We ran r²SCAN+rVV10 on amorphous Sn74Zn26 oxide (remark: a learned potential made the glass) and found that its density d is 6.43 g cm⁻³. When a-Sn-Mg-Ga-O (cation ratio Sn:Mg:Ga = 71:22:7) is calculated with r²SCAN+rVV10 (remark: a learned potential made the glass), the vibrational specific heat (harmonic, T = 100 K) is 0.166 kJ/(kg K), the vibrational specific heat (harmonic, T = 150 K) is 0.256 kJ/(kg K), the vibrational specific heat (harmonic, T = 200 K) is 0.327 kJ/(kg K), the vibrational specific heat (harmonic, T = 250 K) is 0.380 kJ/(kg K), the vibrational specific heat (harmonic, T = 300 K) is 0.419 kJ/(kg K) and the vibrational specific heat (harmonic, T = 400 K) is 0.469 kJ/(kg K). We ran hybrid DFT (HSE06) on Ru on In's site in amorphous InGaZnO4 (remark: this method failed its lab check; a learned potential made the glass) and found that its σ[ε(+3/+2)] over sites, level referenced to the VBM is 0.44 eV, its σ[ε(+2/+1)] over sites, level referenced to the VBM is 0.22 eV and its σ[ε(+1/0)] over sites, level referenced to the VBM is 0.12 eV. We ran r²SCAN+rVV10 on a-(Hf<sub>0.76</sub>Si<sub>0.24</sub>)O<sub>2</sub> (remark: a learned potential made the glass; this method failed its lab check; its conductivities tend to be low) and found that its κ<sub>AF</sub> at room temperature is 0.710 W/mK and its 300 K thermal diffusivity is 0.301 mm²/s. We ran DFT (r2SCAN) on a-Al-Y-Hf-O (cation ratio Al:Y:Hf = 87:8:5) (remark: a learned potential made the glass) and found that its static dielectric constant is 9.638. We ran DFT (r2SCAN) on amorphous Ni-B-Si alloy (20 at.% B and 6 at.% Si, balance Ni) (remark: a learned potential made the glass; this method failed its lab check) and found that its phonon contribution to the thermal conductivity at room temperature is 0.97 W/mK. When amorphous Si78Al11Ta11 oxide is calculated with DFT (r2SCAN) (remark: a learned potential made the glass), the calculated E<sub>g</sub> including tail states is 4.147 eV. When a-La-Ta-Ti-Ge-O (cation ratio La:Ta:Ti:Ge = 33:29:20:18) is calculated with r²SCAN+rVV10 (remark: a learned potential made the glass), the average Z*(Ge) is 3.65 e, the average Z*(La) is 4.31 e, the average Z*(O) is -2.36 e, the average Z*(Ta) is 5.78 e and the average Z*(Ti) is 4.50 e.